Crystal	Symmetry	Case	Method	Remark	Result
3C-SiC	F-43m, No. 216	Co-on-C substitution, charge +2, 1 unpaired electron, Co relaxed off the site, like an interstitial beside a vacancy, no free-carrier scattering	HSE06 (partly with r²SCAN force constants) + T-matrix and Boltzmann transport	the same calculation in r2SCAN missed its lab check on dopants that give free carriers; the defect's scattering is probably a little low; leaves out scattering by the defect's spin or reorientation; may not be converged in the phonon mesh; rough, as it's largely extrapolated to long waves; from a small supercell, whose images affect the defect strongly; rough, as a distortion around the defect is nearly unstable	lattice part of the thermal conductivity at room temperature with 1 × 10²¹ defects per cm³ 43.7 W/m·K
surface step CH2NC* → CH2* + CN* on aluminum/copper-terminated η2-CuAl(001), cell axes b < c < a	-	-	optB88-vdW//rev-vdW-DF2	the same calculation in rev-vdW-DF2 missed its lab check	forward activation barrier from the adsorbed reactant 1.08 eV
the reaction HCOOH* → CHOH* + O* on Ru(0001) precovered with 0.6 cymene per nm²	-	1.59 nm² cell, cymene: p-cymene	RPBE//rev-vdW-DF2	the clean surface's cell may differ in width	transition-state energy relative to that on the clean surface, both referenced to the gas phase 0.00 eV
loss of one Cl atom from adsorbed RhCl(PF3)2 to the Rh(100) surface, leaving Rh(PF3)2* and Cl*	-	-	rev-vdW-DF2	this method missed its lab check; it probably has a faster way to split	E_TS − E(gas-phase reactant) -3.74 eV
TiSi2	Fddd, No. 70	Cl on Si's site near Si on Ti's site, with a the shortest axis and c the longest	r2SCAN	not checked against measurements	formation energy relative to that of off-center Cl on Ti's site -0.60 eV
monoclinic Ga2O3	-	Si–C defect pair (Si_Ga–C_O), charge 0, spin 1/2, on the Ga site with 4 O at a mean 1.84 Å and the O site with 3 Ga at a mean 1.87 Å, about C1 symmetry, nucleus: Si with 3 O at 1.67 to 1.68 Å and 1 C at 1.77 Å, part of the defect, 1.77 Å from the atom with the most spin	HSE06	the isotropic part lacks core polarization	isotropic ²⁹Si hyperfine parameter A_iso 46.7 MHz; b(²⁹Si) (A∥ = a + 2b) -2.37 MHz
GaAs	-	W-on-Ga substitution, charge +1, spin 1, about Td symmetry, nucleus: W with 4 As at 2.46 Å, part of the defect and with the most spin	HSE06	transition-metal guests' couplings missed their lab check; the orbital term is left out, and may be large; the isotropic part lacks core polarization; in a test radical the isotropic part was over 25% off the all-electron value	axial hyperfine parameter b for ¹⁸³W (with A∥ = a + 2b) 0.00 MHz
monoclinic HfO2	P2_1/c, No. 14	H–Ca defect pair (H_i–Ca_Hf), net spin 1 μB at charge 0 and 0 μB at charge -1	HISS	one charge is never the lowest (negative U); from an extrapolated curve; such barriers missed their lab check, and real ones can be far lower	Marcus barrier for conduction-band electron capture by the 0 charge state 2.48 eV
alpha-Al2O3	-	Mg–C defect pair (Mg_Al–C_O), charge 0, spin 1/2, about C1 symmetry, nucleus: Mg with 5 O at 1.94 to 2.17 Å, part of the defect, 2.44 Å from the atom with the most spin	HSE06	the isotropic part lacks core polarization	isotropic part of the ²⁵Mg hyperfine tensor -1.93 MHz; anisotropic ²⁵Mg hyperfine coupling constant b (A∥ = a + 2b) -0.96 MHz
orthorhombic (Pca2_1) Hf0.5Zr0.5O2(001) ferroelectric capacitor with Ta-terminated TaN(111) electrodes at zero bias	-	8 cation planes thick, ordered alloy, rock-salt TaN strained to fit the film, abrupt single-domain model, polarization counted from cubic fluorite, with 1/2 N added for each outermost cation at its top interface, at the top electrode	LDA on r²SCAN+rVV10 geometries	the same calculation in r2SCAN+rVV10 missed its lab check; an electrode reconstructed; includes any change in the interface's bonding	ΔΦ_B for electrons (P away from electrode − P toward electrode) 0.11 eV
reaction Ni(CO)4* → Ni(CO)3* + CO* on Ni/Si-terminated NiSi(111) precovered with 4.3 I per nm²	-	1.16 nm² cell	harmonic transition-state theory on r²SCAN+rVV10//rev-vdW-DF2	the same calculation in rev-vdW-DF2 missed its lab check on clean surfaces' barriers; may be too fast, as any rise to the separated fragments isn't counted	log10(k_f/s⁻¹) at 200 °C 5.7; log10(k_f/s⁻¹) at 300 °C 6.2; log10(k_f/s⁻¹) at 400 °C 6.6; log10 of the reactive sticking probability at 300 °C, assuming no blocking by the layer -6.3
gaseous Ni(OH)(dmap)	-	name: (1-dimethylamino-2-propoxo)(hydroxo)nickel	ωB97M-V//ωB97X-D3(BJ)	-	energy of the relaxed anion relative to the anion at the neutral geometry -0.25 eV
monoclinic ZrO2	P21/c	La on Zr's site next to a vacancy of O, charge -2, spin 1/2, on the O site with 3 Zr at a mean 2.09 Å, about C1 symmetry, nucleus: O with 4 Zr at 2.15 to 2.25 Å, 2.2 Å from the atom with the most spin	r²SCAN on HSE06 geometries	-	¹⁷O nuclear quadrupole coupling e²Qq/h 0.22 MHz; Voronoi atomic spin population ρ 0.052 electrons
a-Al2O3 between two TaN(001) contacts	-	Al atom (bonded to 5 O at 1.84 to 2.15 Å and 1 N at 2.00 Å; 1.9 Å into the amorphous Al2O3 from the electrode's outer plane) in a stack	LAK ΔSCF on r²SCAN geometries	atoms' shifts narrowly missed their lab check; one small model of the interface; the stack has a lower, rebuilt form; the oxide's binding energies are probably too high	Al 2p BE (vs. E_F, calibrated to one measured line) 75.41 eV
α-cristobalite SiO2(101) with 4.9 single silanols per nm²	-	band of the Si-O stretch of OH bonded to Si (mixed with the bend of OH bonded to Si; motion of the slab's own bonds; the higher in wavenumber of 2 such; 4 modes per cell), 1.6 nm² cell	r²SCAN+rVV10	such values missed their lab check in r2SCAN+rVV10	lowest harmonic frequency in the band 953 cm^-1; ω_harm (highest mode of the band) 959 cm^-1
Si3N4 on the polar faces of Al0.25Ga0.75N	-	N atom (bonded to 3 Si at 1.74 to 1.79 Å; 3.6 Å from the defect's centre; 3.6 Å into the amorphous Si3N4 from the interface at the metal face (0001) of Al0.25Ga0.75N) at an N vacancy (charge +1; 5.3 Å into the amorphous Si3N4 from the interface at the N face (000-1) of Al0.25Ga0.75N) in a stack	HSE06	one small model of the interface; includes a wider rearrangement of the stack	ground-state N partial charge from intrinsic atomic orbitals -1.10 e